Task: estimate the HSE06 result for a chromium-on-aluminum substitution in α-Al$_{2}$O$_{3}$ (R$\bar{3}$c) (charge +2, spin 1/2, about C1 symmetry, nucleus: O with 1 Cr at 1.68 Å and 3 Al at 1.99 to 2.23 Å, 1.68 Å from the atom with the most spin) (remark: the sign means little, as η is near 1).
Answer: ¹⁷O quadrupole coupling constant 1.67 MHz and η$_{EFG}$ 0.90

Task: estimate the r²SCAN on HSE06 geometries result for Al on Si's site next to Ti on Hf's site in HfSiO4 (I41/amd) (charge +1, spin 1, about C1 symmetry, nucleus: O with 1 Si at 1.65 Å, 1 Hf at 2.18 Å and 1 Ti at 2.29 Å, 4.03 Å from the atom with the most spin) (remark: the sign means little, as η is near 1).
Answer: ¹⁷O quadrupole coupling constant 3.81 MHz

Task: estimate the r²SCAN on HSE06 geometries result for a scandium-on-hafnium substitution next to a titanium-on-hafnium substitution in monoclinic HfO$_{2}$ (charge 0, spin 1/2, about C1 symmetry, nucleus: O with 3 Hf at 2.03 to 2.16 Å, 2.85 Å from the atom with the most spin) (remark: a lower, rearranged state exists).
Answer: ¹⁷O quadrupole coupling constant -1.07 MHz and net spin within the atom's Voronoi cell 0.049 electrons

Q: What does r²SCAN on HSE06 geometries give for a tungsten-on-hafnium substitution in ordered Hf$_{0.5}$Zr$_{0.5}$O$_{2}$ (Pc) (polar orthorhombic phase, Hf and Zr in alternate (001) planes, charge +1, spin 1/2, about C1 symmetry, nucleus: O with 1 W at 1.93 Å, 1 Hf at 2.23 Å and 1 Zr at 2.24 Å, 1.93 Å from the atom with the most spin)?
A: The ¹⁷O quadrupole coupling constant is 3.85 MHz and the net spin within the atom's Voronoi cell is 0.061 electrons.

Q: What does r²SCAN on HSE06 geometries give for Hf on Si's site next to interstitial Cu in α-quartz SiO2 (P3221) (charge +2, spin 1/2, about C1 symmetry, nucleus: O with 2 Si at 1.68 Å and 1 Cu at 1.92 Å, 1.92 Å from the atom with the most spin)?
A: The ¹⁷O quadrupole coupling constant is 5.26 MHz and the net spin within the atom's Voronoi cell is 0.060 electrons.

Task: estimate the PBEsol on HSE06 geometries result for a silver-on-gallium substitution in monoclinic Ga$_{2}$O$_{3}$ (charge +1, spin 1/2, on the Ga site with 6 O at a mean 2.00 Å, about C1 symmetry, nucleus: O with 2 Ga at 1.87 to 2.00 Å and 1 Ag at 2.00 Å, 3.23 Å from the atom with the most spin) (remark: the sign means little, as η is near 1).
Answer: ¹⁷O quadrupole coupling constant 7.91 MHz

Q: What does r²SCAN on HSE06 geometries give for Ti on Zr's site in monoclinic ZrO2 (P21/c) (charge -1, spin 1/2, about C1 symmetry, nucleus: O with 2 Zr at 2.04 to 2.06 Å and 1 Ti at 2.06 Å, 2.06 Å from the atom with the most spin)?
A: The ¹⁷O quadrupole coupling constant is -0.58 MHz and the net spin within the atom's Voronoi cell is -0.004 electrons.

Q: What does r²SCAN on HSE06 geometries give for an aluminum-on-germanium substitution next to a silicon-on-germanium substitution in α-quartz GeO$_{2}$ (charge +1, spin 1, about C1 symmetry, nucleus: O with 1 Al at 1.84 Å and 1 Ge at 1.86 Å, with the most spin)?
A: The ¹⁷O quadrupole coupling constant is -10.9 MHz and the net spin within the atom's Voronoi cell is 0.739 electrons.